- B2AsP (space group I-42d), p-type conduction: r2SCAN with spin–orbit coupling maximum PF/τ at 300 K with a Seebeck coefficient of at least 100 μV/K in magnitude 11 ×10¹⁰ W/(m K² s)
- SnI2 (space group C2/m), holes: r2SCAN with spin–orbit coupling (PF/τ)_max (300 K) 7.7 ×10¹⁰ W/(m K² s), (PF/τ)_max (600 K) 16 ×10¹⁰ W/(m K² s), (PF/τ)_max (900 K) 19 ×10¹⁰ W/(m K² s)
- GaIn7O12 (space group C2/c), p-type conduction: r2SCAN with spin–orbit coupling (remark: The holes are so heavy that they may hop rather than move in bands, which the calculation assumes) (PF/τ)_max (300 K) 13 ×10¹⁰ W/(m K² s), (PF/τ)_max (600 K) 16 ×10¹⁰ W/(m K² s), (PF/τ)_max (900 K) 16 ×10¹⁰ W/(m K² s)
- ZnLi2Cl4 (space group Fd-3m), p-type conduction: HSE06 with spin–orbit coupling (PF/τ)_max (300 K) 23 ×10¹⁰ W/(m K² s), (PF/τ)_max (600 K) 39 ×10¹⁰ W/(m K² s), (PF/τ)_max (900 K) 47 ×10¹⁰ W/(m K² s)
- Sn3S4 (space group C2/m), p-type conduction: HSE06 with spin–orbit coupling maximum PF/τ at 300 K with a Seebeck coefficient of at least 100 μV/K in magnitude 4.1 ×10¹⁰ W/(m K² s)
- NH4Be2(BO3)F2 (space group R3), electrons: r2SCAN with spin–orbit coupling (PF/τ)_max (300 K) 3.2 ×10¹⁰ W/(m K² s), (PF/τ)_max (600 K) 8.9 ×10¹⁰ W/(m K² s), (PF/τ)_max (900 K) 16 ×10¹⁰ W/(m K² s)
- Ta2MgS4 (space group Imm2), conduction-band electrons: r2SCAN with spin–orbit coupling (remark: The undoped crystal's own electrons and holes change the coefficient by 10 μV/K or more up to 10¹⁸ per cm³ at 300 K, up to 10¹⁹ at 600 K and up to 10²⁰ at 900 K, and the second set's often at heavier doping and lower temperature too. Those values hang on the gap, and on giving electrons and holes the same relaxation time. r2SCAN usually makes a gap too narrow. HSE06 gives these bands a gap of 0.48 eV) (PF/τ)_max (300 K) 17 ×10¹⁰ W/(m K² s), (PF/τ)_max (600 K) 45 ×10¹⁰ W/(m K² s), (PF/τ)_max (900 K) 68 ×10¹⁰ W/(m K² s)
- Na3IrN6O12 (space group R-3m), conduction-band electrons: HSE06 with spin–orbit coupling (remark: The electrons are so heavy that they may hop rather than move in bands, which the calculation assumes) (PF/τ)_max (300 K) 12 ×10¹⁰ W/(m K² s), (PF/τ)_max (600 K) 10 ×10¹⁰ W/(m K² s), (PF/τ)_max (900 K) 8.3 ×10¹⁰ W/(m K² s)